## wurtzite AlN (space group P63mc), C on N's site next to C on N's site, charge 0
r²SCAN results
remark: such values missed their lab check
initial-state N 1s core-level binding-energy shift relative to the perfect crystal, averaged over 2 atoms 2.8 Å from the defect center: -0.27 eV
initial-state N 1s core-level binding-energy shift relative to the perfect crystal, averaged over 2 atoms 2.9 Å from the defect center: -0.08 eV
initial-state N 1s core-level binding-energy shift relative to the perfect crystal, averaged over 2 atoms 3.5 Å from the defect center: -0.09 eV
initial-state N 1s core-level binding energy shift relative to the pristine crystal for an atom 3.8 Å from the defect center: -0.11 eV
initial-state N 1s core-level binding energy shift relative to the pristine crystal for an atom 4.4 Å from the defect center: 0.24 eV